Computed values

- LaLuCu$_{2}$O$_{2}$Te$_{2}$ (P4mm): r2SCAN meta-GGA effective mass of electrons 1.30 m_0
- Cd$_{5}$ZnSe$_{3}$Te$_{3}$ (P3m1): HSE06 hybrid DFT effective mass of electrons 0.11 m_0
- Pb$_{3}$Zr$_{2}$HfO$_{9}$ (P3m1): r2SCAN meta-GGA effective mass of electrons 0.37 m_0
- BeZn2SeTeS (No. 8): optB88-vdW effective mass of electrons 0.15 m_0
- Sc$_{2}$GaAl$_{2}$N$_{5}$ (I-4m2): r2SCAN meta-GGA effective mass of electrons 0.46 m_0
- CaPb2Br6 (C2/m): TASK (remark: doubtful) effective mass of electrons 0.69 m_0
- ZnAlSiN3 (P21): r2SCAN+rVV10 effective mass of electrons 0.33 m_0
- Rb$_{2}$Pt (Fm-3m): TPSS effective mass of electrons 0.61 m_0
- Zn$_{7}$Se$_{2}$S$_{4}$Te (Cm): r2SCAN+D3(BJ)-ATM effective mass of electrons 0.16 m_0
- FrKCl$_{2}$ (R-3m): LDA (VWN) effective mass of electrons 0.38 m_0
- Fr2MnCdBrCl5 (Cm): r2SCAN+rVV10 effective mass of electrons 0.80 m_0
- ScAgOSe (P4/nmm): rMS-RPBEl effective mass of electrons 0.25 m_0
- BaSn$_{2}$Te$_{3}$ (P-3m1): r2SCAN meta-GGA effective mass of electrons 0.20 m_0
- Sc$_{2}$BiAsO$_{6}$ (R3m): r2SCAN meta-GGA effective mass of electrons 0.70 m_0
- TlGaF$_{4}$ (P4/mmm): r2SCAN meta-GGA effective mass of electrons 0.56 m_0
- calcium disulfide (C2/c): DFT-LDA (remark: doubtful) effective mass of electrons 0.25 m_0